Calculated properties

ordered MoSe0.5S1.5 (space group P3m1) by r2SCAN+rVV10 => V/N 18.7 Å^3/atom
BaSi(PO4)2 (space group C2/m) by r²SCAN => rigidity modulus 62 GPa, modulus of elasticity in tension 150 GPa